Simulation summary

monoclinic MnCoPb2Cs4F12 (space group C2) by DFT-r2SCAN -> density 5.64 g/cm³, energy above competing phases 33 meV/atom, cohesive energy 4.06 eV/atom
orthorhombic TiP2S6 (space group Fdd2) by DFT-r2SCAN -> bulk modulus 14 GPa
monoclinic Hf2TeO6 (space group C2/c) by r2SCAN+rVV10 -> magnetic moment 0.0 μB/atom
orthorhombic NbScO4 (space group P2_12_12) by DFT-r2SCAN -> volume 12 Å³/atom
monoclinic VTiN2 (space group P2/c) by DFT-r2SCAN -> formation energy -1.6 eV/atom
triclinic Ag5PO4 (space group P-1) by r2SCAN+rVV10 -> formation energy -1.0 eV/atom
tetragonal Mo2BaO6 (space group P4/m) by PET-MAD, harmonic, on a structure that the potential relaxed and DFT didn't -> lowest optical phonon at Γ (negative if imaginary) by a learned potential 41 cm⁻¹, highest phonon at Γ without the LO shift by a learned potential 676 cm⁻¹, lowest phonon among the waves that double the cell (negative if imaginary) by a learned potential 32 cm⁻¹, most imaginary phonon (negative, or 0 if there is none) by a learned potential 0 cm⁻¹, top of the phonon spectrum by a learned potential 777 cm⁻¹, mean phonon frequency by a learned potential 313 cm⁻¹
rhombohedral LiTi2P3O12 (space group R-3c) by DFT-HSE06 -> calculated band gap 4.3 eV